Calculations on a (010) slab of Cd3Te2Se [Cc] (terminated by Cd2TeSe over Cd2TeSe, from the bulk band edges) with r2SCAN+rVV10 yield an ionisation energy of 5.65 eV.

Calculations on a C-for-P substitution next to a C-for-P substitution (C_P–C_P) in zinc blende indium phosphide [F-43m] with r2SCAN yield an E_bind (C_P (q = -1) + C_P (q = -1) -> (C_P–C_P) (q = -2), energy released on pairing) of -0.37 eV.

With r2SCAN, we obtain for TiV3O9 [C2/c] a V–O nearest-neighbor distance of 1.69 Å and a Ti–O nearest-neighbor distance of 1.94 Å.

With r2SCAN+rVV10, we obtain for a (001) slab of C18H32MnN2O8P2 [P-1] (terminated by H (out of HPO) over N (out of H2N), C, H (out of C3H3), C, CH, C, C and 2 H, from the bulk band edges) an ionisation energy of 4.34 eV.

With r2SCAN, we obtain for a (001) slab of Ca2PN3 [Cmce] (terminated by N over Ca) a surface energy per unit area of 1.27 J m⁻².

Calculations on an In-on-S antisite defect (In_S) in AgInS2 (silver indium sulfide) [R-3m] with r2SCAN with HSE06 band edges (remark: further charges may be stable) yield a (+3/+2) triple donor level above the valence band of 0.82 eV, a (+3/+2) triple donor level below the conduction band of 0.09 eV, a (+2/+1) double donor level above the valence band of 0.87 eV, a (+2/+1) double donor level below the conduction band of 0.04 eV, a (+1/0) donor level above the valence band of 0.90 eV and a (+1/0) donor level below the conduction band of 0.01 eV.

Calculations on a (001) slab of CeAu4Si2 [Cmmm] (terminated by half a plane of CeAu2 over Au2Si2) with r2SCAN yield an isotropic part of the surface stress tensor (positive for tension) of 2.5 N/m.

Calculations on a vanadium-for-Sb substitution in tetradymite-type Sb2Te2Se with r2SCAN+rVV10 with HSE06 band edges yield a number of unpaired electrons per defect of charge 0 of 2 and a number of unpaired electrons per defect of charge -1 of 3.